Computed values

Compound, Symmetry, Functional, Result
orthorhombic FeBa2TlO5, #36, r²SCAN+U, electron effective mass m_e* along the b direction 0.45 m_0; m_e* along a 0.45 m_0; m_e* along c 0.59 m_0
monoclinic C18H14N4S3, #15, r²SCAN+rVV10, m_e* along c 5.8 m_0; electron effective mass perpendicular to the bc plane 21 m_0; electron effective mass m_e* along the b direction 22 m_0
SrCu2O3, Cmmm, DFT-r2SCAN, electron effective mass m_e* along the b direction 1.4 m_0; m_e* along a 1.9 m_0; m_e* along c 22 m_0
monoclinic K4AsH, #15, r²SCAN+rVV10, electron effective mass at 2° from the c axis 0.35 m_0; electron effective mass m_e* along the b direction 1.1 m_0; electron effective mass m* along a direction tilted 2° from the reciprocal axis a* 2.1 m_0
trigonal NaSbTeO6, #163, DFT-r2SCAN, m_n* parallel to the (001) plane 0.40 m_0; m_e* along c 0.69 m_0
γ-MnO2, C2/m, r²SCAN+U, m_e* (39° from [100]) 0.79 m_0; electron effective mass m_e* along the b direction 1.1 m_0; effective mass of electrons at an angle of 39° to the normal of the ab plane 1.3 m_0
orthorhombic Fe2CsSe3, #63, r²SCAN+rVV10, m_e* along c 3.8 m_0; electron effective mass m_e* along the b direction 5.6 m_0; m_e* along a 6.4 m_0
monoclinic LaPS4, #11, r²SCAN+rVV10, electron effective mass m_e* along the b direction 0.75 m_0; electron effective mass m* along a direction tilted 11° from the reciprocal axis a* 0.90 m_0; electron effective mass at 11° from the c axis 2.1 m_0
orthorhombic Hf2Ba3Se7, #65, r²SCAN+rVV10, m_e* along c 0.16 m_0; m_e* along a 0.18 m_0
triclinic C6H5Cl3KNO5Ru, #2, r²SCAN+rVV10, m_e* (15° from [100]) 44 m_0
orthorhombic RaH2F4, #70, DFT-r2SCAN, m_e* along a 0.52 m_0; m_e* along c 0.52 m_0; electron effective mass m_e* along the b direction 0.53 m_0
monoclinic CrIn2ZnCl6, #8, r²SCAN+U+rVV10, electron effective mass m_e* along the b direction 1.1 m_0
monoclinic Cs3AsTe3, #12, r²SCAN+rVV10, electron effective mass along a direction 19° from [101] 1.3 m_0; electron effective mass at 21° from the c axis 2.3 m_0; electron effective mass m_e* along the b direction 5.6 m_0
MnTaWO6, P42nm, r²SCAN+U, m_n* parallel to the (001) plane 2.0 m_0; m_e* along c 12 m_0
monoclinic C16H10Cl2N2O4, #14, r²SCAN+rVV10, electron effective mass m_e* along the b direction 3.2 m_0; m_e* along a 4.8 m_0; effective mass of electrons along the ab-plane normal 25 m_0
rhombohedral TlCmTe2, #166, r²SCAN+rVV10, m_n* parallel to the (001) plane 0.50 m_0; m_e* along c 2.6 m_0
monoclinic CsSiTe3, #9, r²SCAN+rVV10, electron effective mass perpendicular to the bc plane 0.74 m_0; m_e* along c 1.2 m_0; electron effective mass m_e* along the b direction 1.9 m_0
orthorhombic ordered Sn0.5Ge0.5Se, #31, r²SCAN+rVV10, m_e* along c 0.24 m_0; m_e* along a 0.38 m_0; electron effective mass m_e* along the b direction 0.47 m_0
triclinic C14H18Cl2N6O6Pd, #2, r²SCAN+rVV10, effective mass of electrons at an angle of 9° to the crystallographic b axis 5.9 m_0; electron effective mass m* along a direction tilted 12° from the reciprocal axis a* 12 m_0; electron effective mass at 17° from the c axis 32 m_0
trigonal MnLaSbO6, #149, r²SCAN+U, m_n* parallel to the (001) plane 7.0 m_0; m_e* along c 9.9 m_0
RbSrGaF6, P312, DFT-r2SCAN, m_n* parallel to the (001) plane 0.61 m_0; m_e* along c 0.57 m_0
C32H40N2S2, P-1, r²SCAN+rVV10, electron effective mass along a direction 31° from [1−11] 0.90 m_0; electron effective mass along a direction 9° from [11−1] 3.1 m_0
monoclinic Pu4CaO12, #12, DFT-r2SCAN, electron effective mass m_e* along the b direction 2.5 m_0
hexagonal Pb3RaO4, #190, DFT-r2SCAN, m_n* parallel to the (001) plane 0.30 m_0; m_e* along c 0.75 m_0
Au2SeBr3, P-1, r²SCAN+rVV10, electron effective mass along a direction 10° from [011] 0.23 m_0; electron effective mass along a direction 15° from [1−11] 0.90 m_0; electron effective mass along a direction 9° from [110] 9.9 m_0
orthorhombic Bi2GaKRb2, #72, r²SCAN+rVV10, m_e* along a 0.084 m_0; m_e* along c 0.094 m_0; electron effective mass m_e* along the b direction 0.11 m_0
tetragonal ZrNpScO6, #102, DFT-r2SCAN, m_n* parallel to the (001) plane 8.8 m_0; m_e* along c 2.5 m_0
Nb3SI4Cl3, P3m1, r²SCAN+rVV10, m_n* parallel to the (001) plane 3.8 m_0; m_e* along c 1.9 m_0
monoclinic CrMn5O12, #12, r²SCAN+U+rVV10, m_e* along a 2.8 m_0; electron effective mass m_e* along the b direction 2.8 m_0
triclinic C11H12N2OS, #2, r²SCAN+rVV10, electron effective mass along a direction 9° from [1−10] 6.5 m_0; electron effective mass along a direction 12° from [110] 11 m_0; electron effective mass at 5° from the c axis 42 m_0
triclinic V8BaO16, #2, r²SCAN+U, m_e* (3° from [100]) 4.8 m_0; effective mass of electrons at an angle of 39° to the normal of the ab plane 9.5 m_0; m_e* at 40° from the (010) plane normal 23 m_0
monoclinic Tl3Cs2Br5, #12, r²SCAN+rVV10, electron effective mass m_e* along the b direction 0.61 m_0; electron effective mass at 2° from the c axis 0.95 m_0; electron effective mass m* along a direction tilted 2° from the reciprocal axis a* 4.2 m_0